Q: What does DD-r2SCAN give for a C interstitial defect in monoclinic hafnia (P2₁/c) (net spin 0 μB at charge +4 and 1 μB at charge +3, in a metastable form at charge +4) (remark: one charge is never the lowest (negative U); the host also self-traps holes; such values missed their lab check)?
A: The vertical photoluminescence energy for hole capture at charge +3 is 0.53 eV and the vertical valence-band-to-defect transition energy, initial charge +4 is 4.99 eV.